DFT-r2SCAN gives CaCuZnGe2 in I-4m2 a bulk modulus of 78 GPa.